formula, symmetry, functional, result
K₂DyBiTe₄ (potassium dysprosium bismuth telluride), "P2/m, no. 10", r2SCAN+rVV10, nearest neighbours (Dy–Te) 3.09 Å; nearest neighbours (Bi–Te) 3.14 Å; nearest neighbours (K–Te) 3.47 Å
Rb₂SmTbO₄ (rubidium samarium terbium oxide), "P2/m, no. 10", r2SCAN meta-GGA, nearest neighbours (Tb–O) 2.33 Å; nearest neighbours (Sm–O) 2.37 Å; nearest neighbours (Rb–O) 2.92 Å